DFT-PBEsol predicts that the rhombohedral MgNi4S6(0001) surface (R-3) (film thickness 16.0 Å) has a density of states within about 0.2 eV of the Fermi level of 0.693 states/eV per atom.

DFT-PBEsol predicts that the trigonal CGeSi(11-20) surface (P3m1) (film thickness 8.2 Å) has a density of states within about 0.2 eV of the Fermi level of 0.262 states/eV per atom.

PW91 predicts that TiRu2Cu (P4/mmm) has a density of states within about 0.2 eV of the Fermi level of 1.131 states/eV per atom and a mean Fermi velocity of 3.351 10⁵ m/s.

r²SCAN+rVV10 predicts that the (111) surface of Ir2P (Fm-3m) (6.5 Å film) has a density of states within about 0.2 eV of the Fermi level of 0.484 states/eV per atom.

DFT-PBE gives the alpha′-CoFe(110) surface (film thickness 4.0 Å) a density of states within about 0.2 eV of the Fermi level of 0.740 states/eV per atom, a spin polarisation near the Fermi level of -55.18 % and a largest spin moment on one atom of 2.897 μB.

rev-vdW-DF2 predicts that the orthorhombic CN2Nb2Ta(001) surface (Immm) (film thickness 14.2 Å) (remark: doubtful) has a density of states within about 0.2 eV of the Fermi level of 0.439 states/eV per atom.

RPBE gives NaCl-type CdSe (remark: doubtful) a density of states within about 0.2 eV of the Fermi level of 0.138 states/eV per atom.

RPBE gives the C40 NbSi2(0001) surface (film thickness 11.0 Å) a density of states within about 0.2 eV of the Fermi level of 0.779 states/eV per atom.

DFT-PBEsol predicts that the C40 Si2V(0001) surface (film thickness 8.4 Å) has a density of states within about 0.2 eV of the Fermi level of 0.664 states/eV per atom, a spin polarisation near the Fermi level of -7.15 % and a largest spin moment on one atom of 0.910 μB.

DFT-PBEsol gives the (11-20) surface of TiAl4 (R-3m) (8.8 Å film) a density of states within about 0.2 eV of the Fermi level of 0.722 states/eV per atom.

DFT-PBE predicts that the (100) surface of CaSn (Cmcm) (4.8 Å film) has a density of states within about 0.2 eV of the Fermi level of 1.401 states/eV per atom.

RPBE gives the monoclinic Fe4Ni3(110) surface (C2/m) (film thickness 3.9 Å) a density of states within about 0.2 eV of the Fermi level of 1.051 states/eV per atom, a spin polarisation near the Fermi level of -67.18 % and a largest spin moment on one atom of 2.937 μB.

RPBE gives monoclinic CoFe2Mn2 (C2/m) a density of states within about 0.2 eV of the Fermi level of 1.227 states/eV per atom, a spin polarisation near the Fermi level of 26.72 % and a largest spin moment on one atom of 2.281 μB.

DFT-PBE predicts that the orthorhombic AuCuSn2(010) surface (Imm2) (film thickness 16.0 Å) has a density of states within about 0.2 eV of the Fermi level of 0.518 states/eV per atom.

optB86b-vdW gives a sheet of α-TiCl3 (R-3) (1 layer) a density of states within about 0.2 eV of the Fermi level of 0.693 states/eV per atom, a spin polarisation near the Fermi level of 99.95 % and a largest spin moment on one atom of 0.834 μB.

r²SCAN+rVV10 gives the (100) surface of epsilon-Ag3Sn (Pmmn) (9.6 Å film) a density of states within about 0.2 eV of the Fermi level of 0.266 states/eV per atom.

DFT-r2SCAN gives the trigonal CTaV(11-20) surface (P3m1) (film thickness 4.5 Å) a density of states within about 0.2 eV of the Fermi level of 0.837 states/eV per atom.

DFT-PBEsol gives SrAuSi3 (I4mm) a density of states within about 0.2 eV of the Fermi level of 0.249 states/eV per atom.

DFT (LDA) predicts that the bcc Sr(001) surface (film thickness 21.0 Å) (remark: doubtful) has a density of states within about 0.2 eV of the Fermi level of 1.419 states/eV per atom.

DFT-PBEsol predicts that a (111) film of CeAl3 (about 10 Å thick, with Mg for the outermost Ce) has a density of states within about 0.2 eV of the Fermi level of 0.966 states/eV per atom.

DFT-PBE predicts that the hexagonal AlNb(11-20) surface (P-6m2) (film thickness 5.9 Å) (remark: doubtful) has a density of states within about 0.2 eV of the Fermi level of 0.813 states/eV per atom.

DFT-r2SCAN predicts that the tetragonal AsCeS(100) surface (P4/nmm) (film thickness 3.9 Å) has a density of states within about 0.2 eV of the Fermi level of 0.455 states/eV per atom, a spin polarisation near the Fermi level of 83.28 % and a largest spin moment on one atom of 0.862 μB.

WC gives L12 AgPt3 (Pm-3m) a density of states within about 0.2 eV of the Fermi level of 0.906 states/eV per atom and a mean Fermi velocity of 4.334 10⁵ m/s.

revPBE predicts that a film, in (001) orientation, of BFe (about 8 Å thick, with cobalt in place of the outermost iron) has a density of states within about 0.2 eV of the Fermi level of 0.677 states/eV per atom, a spin polarisation near the Fermi level of -45.54 % and a largest spin moment on one atom of 1.798 μB.

PW91 predicts that the (111) surface of W (Im-3m) (6.4 Å film) has a density of states within about 0.2 eV of the Fermi level of 0.937 states/eV per atom.

DFT-PBE predicts that the (001) surface of Ti2NbCN2 (Immm) (4.6 Å film) has a density of states within about 0.2 eV of the Fermi level of 0.440 states/eV per atom.

DFT-PBE predicts that the (10-10) surface of PtAu (R-3m) (6.5 Å film) has a density of states within about 0.2 eV of the Fermi level of 0.878 states/eV per atom.

DFT-PBE predicts that Pt2SSe2Te (Cm) has a density of states within about 0.2 eV of the Fermi level of 0.224 states/eV per atom.

DFT-PBEsol gives the monoclinic GeNi2Si(010) surface (P21/m) (film thickness 6.7 Å) a density of states within about 0.2 eV of the Fermi level of 0.424 states/eV per atom.

DFT-PBEsol gives orthorhombic GeTlY (Cmcm) a density of states within about 0.2 eV of the Fermi level of 0.505 states/eV per atom.

rev-vdW-DF2 gives tetragonal Fe2SSe (P4mm) a density of states within about 0.2 eV of the Fermi level of 0.632 states/eV per atom, a mean Fermi velocity of 2.733 10⁵ m/s, a shear modulus (Hill average) of 27.66 GPa, a Young's modulus (Hill average) of 69.20 GPa, an elastic constant C11 of 132.1 GPa and an elastic constant C12 of 72.46 GPa.

DFT-r2SCAN predicts that the monoclinic Ni3Pd2(100) surface (C2/m) (film thickness 11.2 Å) has a density of states within about 0.2 eV of the Fermi level of 0.901 states/eV per atom, a spin polarisation near the Fermi level of -69.22 % and a largest spin moment on one atom of 1.001 μB.